Calculated properties

Calculations on a Na substitutional (Na_Ge) in Ge (relaxed off-site Na, interstitial–vacancy-like configuration, defect charge -3) with r2SCAN meta-GGA yield a shortest Na–Ge distance among the neighbors of Na and of its initial site of 2.76 angstrom, an interatomic distance from Na to each of its 2nd to 3rd nearest Ge among the neighbours of Na and of its original site of 2.78 angstrom, a Na–Ge distance (4th nearest Ge among the neighbors of Na and of its original site) of 2.80 angstrom, a Na–Ge distance (5th nearest Ge among the neighbors of Na and of its original site) of 3.18 angstrom and a d(Na–Ge) for the 6th–7th nearest Ge atoms among those neighbouring Na or its original site of 3.24 angstrom.